Computed values

According to TASK on r2SCAN+rVV10 geometries, a ferroelectric o-phase (Pca21) Hf0.5Zr0.5O2 (001) layer between two grounded W (110) contacts (thickness 8 cation planes, ordered alloy, bcc W electrodes strained onto the film, abrupt single-domain, P with respect to cubic fluorite, top interface with its first electrode layer replaced by Ti, P directed away from the top) (remark: not checked against measurements) has a shift of the electron Schottky barrier at the upper interface relative to the unmodified interface of -0.45 eV.